DFT results

At the PBEsol level, the tetragonal hafnium cobalt nickel silicide HfCoNiSi2 (100) surface (space group #119) (7.4 Å film) shows a workfunction of 4.5 eV.
At the HSE06@PBE level, a 2D slab of 2H-tungsten ditelluride (space group #194) (2 layers) shows an E_vac − E_CBM of 3.3 eV.
According to PBEsol, GeHf2SnO8 (space group P-4m2) (remark: doubtful) has a m_h* (harmonic average over directions) of 3.810 m_e.
According to rev-vdW-DF2, a sheet of MoSTe (space group R3m) (1 layer) has a calculated E_g of 1.1 eV.
At the PBE level, the orthorhombic Ga5As4Sb (010) surface (space group #44) (10.2 Å film) shows an E_vac − E_CBM of 4.2 eV.
According to PET-OMAD-S (machine-learned potential), orthorhombic CsRbSnIBr5 (space group #44) has a formation energy from the elements of -1.3 eV per atom.
At the r2SCAN+D3(BJ) level, As_S (site 3 of 3) in trigonal niobium tin sulfide NbSn2S6 (space group #164) (1 in 24) shows a substitution energy of 1.6 eV.
At the PBE level, rhombohedral ZnGeS3 (space group #161) shows a calculated E_g of 0.0 eV.
At the r2SCAN+D3(BJ)-ATM level, v_Ga^{×} in tetragonal magnesium gallium vanadium phosphide Mg2GaVP4 (space group #82) (32-atom cell, from the pure elements) (remark: doubtful: it includes the strain energy of another functional's geometry) shows a formation energy E_f of 3.2 eV.
At the PBEsol level, orthorhombic intermetallic MgY2NiAg (space group #65) shows a mean atomic volume of 22 Å³ per atom.
According to PBEsol, the monoclinic MgZn3S3Se (010) surface (space group #8) (9.7 Å film) has a mean nearest-neighbour distance of 2.317 Å, a film thickness measured between the outermost atomic centers of 8.374 Å and a minimum atomic pair distance r_min of 2.229 Å.
According to RPBE, YSc3Al2N6 (space group Pmm2) (remark: doubtful: it includes the strain energy of another functional's geometry) has a formation energy from the elements of -1.5 eV per atom.